First-principles data

- Al8P3As5 (space group Pm): DFT-PBEsol calculated largest energy gap near the Fermi level 1.176 eV, calculated HOMO-LUMO energy gap ΔE_HL 1.176 eV